LaBi₃, (100)-cut slab, t_film ≈ 9 Å, surface ∥ parent {110}_tet by PBEsol → length of lattice vector a 4.688 Å, b 11.03 Å, nearest-neighbor distance averaged over all atoms 3.247 Å, distance between the outermost atomic planes 7.545 Å